RhCaAs₂ in Pnma, no. 62 | r2SCAN | nearest neighbours (Rh–As) 2.44 Å | nearest neighbours (As–As) 2.55 Å | nearest neighbours (Ca–As) 2.98 Å
Gd₄C₂Cl₃ in Pnma, no. 62 | r2SCAN | largest spin moment within a sphere 7.04 μB | best other order less best altermagnet -5.0 meV per magnetic atom